clean (100) surface of silicon with buckled dimers in a p(2×2) arrangement, recoil ejection of Si from the surface, kick along the outward normal to the Si atom, which has 4 Si-Si bonds to the surface and lies 1.46 Å below the highest atom, 1.18 nm² cell at 0 K, one trajectory after a recoil of 10.49 eV / r2SCAN molecular dynamics / local magnetic moment in the atomic spheres of the Si at 6.46 fs: 0.00 Bohr magnetons / local magnetic moment in the atomic spheres of the Si at 13.54 fs: 0.00 Bohr magnetons / local magnetic moment in the atomic spheres of the Si at 20.03 fs: 0.00 Bohr magnetons / local magnetic moment in the atomic spheres of the Si at 28.39 fs: 0.11 Bohr magnetons / local magnetic moment in the atomic spheres of the Si at 37.37 fs: 0.02 Bohr magnetons / local magnetic moment in the atomic spheres of the Si at 47.3 fs: 0.06 Bohr magnetons